Computed values

Within RPBE//rev-vdW-DF2, Ta(NH)Br₅* + H* → Ta(NH)Br₄* + HBr* on the N-terminated ε-TaN(101̄1) surface (remark: this method puts whole depositions too far uphill) is found to have a reaction energy relative to isolated adsorbed species, without coadsorbate interactions of -0.11 eV.
adsorbed OH on an unsupported MoS₂ monolayer (molecular adsorption, coverage 0.72 nm⁻²) was studied in r²SCAN+rVV10, where its Bader charge on the adsorbate (net, positive for electron loss) equals -0.36 e, its change in vacuum level on adsorption equals -0.12 eV and its absolute net spin population of the adsorbate from Hirshfeld analysis equals 0.31 Bohr magnetons.
Within RPBE on rev-vdW-DF2 geometries, one Y atom on a free-standing 1H-TaS₂ sheet with an isolated Ta vacancy (remark: not checked against measurements; a trap on the path costs more to leave; leaving the opening costs more) is found to have an energy barrier for passing through the monolayer from the landing site of 0.10 eV.
An O atom (bonded to 1 In and 3 Zn; 1.64 Å from the defect) at interstitial H (charge +1; as a hydroxyl; nearest metals Zn at 2.1 Å, Zn at 2.4 Å, In at 2.6 Å, In at 2.7 Å and Zn at 2.7 Å) in amorphous In-Zn oxide (In:Zn = 1:3) was studied in LAK on r²SCAN geometries (remark: such values missed their lab check; a learned potential made the glass; includes a lasting rearrangement of the glass), where its ¹⁷O NMR quadrupolar coupling parameter C_Q equals -3.62 MHz.